DFT results

InAg2Tm in Fm-3m; r²SCAN+rVV10; ΔHf -0.31 eV atom⁻¹
ZrTeS5 in Amm2; DFT-PBEsol; ΔHf -0.40 eV atom⁻¹
Ru2NbTi in P4/mmm; MACE-MPA-0 (machine-learned potential); cell volume per atom 15.3 Å³/atom
Ba2RuTaO6 in Fm-3m, +3% uniaxial strain along [001]; DFT-PBE; N(E) within ~0.2 eV of EF 0.344 states/eV per atom; spin polarization near the Fermi level -84.12 %; largest on-site spin moment 0.740 μ_B
ZnCd2S2Se in P3m1; DFT-PBEsol (remark: doubtful: it includes the strain energy of another functional's geometry); ΔHf -0.60 eV atom⁻¹
LiBOTe in Pmm2; PBE+D4 (remark: doubtful: it includes the strain energy of another functional's geometry); ΔHf -0.67 eV atom⁻¹
Al3Mn2Y in P6/mmm; PET-OMat-S (machine-learned potential); Voigt–Reuss–Hill shear modulus 53.69 GPa; Hill-averaged Young's modulus 136.3 GPa; single-crystal elastic constant C11 161.9 GPa; single-crystal elastic constant C12 58.67 GPa; single-crystal elastic constant C13 67.95 GPa; single-crystal elastic constant C33 177.4 GPa
AgNaS in I4/mmm; DFT (r2SCAN); density 3.280 g/cm3; average nearest-neighbor distance ⟨dNN⟩ 2.481 Å; lattice parameter along the a axis 10.99 Å; lattice constant c 5.461 Å; mean S-site bond distance (CN = 2) 2.344 Å
ordered AlAs0.75Sb0.25 in Cm, under biaxial strain of +1.5% in the (010) plane; DFT-PBEsol (remark: doubtful); static εr 12.5
PdCoFe in P3m1; RPBE; net magnetic moment μ 1.59 Bohr magnetons per atom
Al2Hf5C3 in R-3m, under biaxial strain of -2.4% in the (0001) plane; DFT-PBE; calculated electronic band gap 0.00 eV
Al2HgSn in Cm; MACE-MPA-0 (machine-learned potential) (remark: doubtful); cell volume per atom 22.0 Å³/atom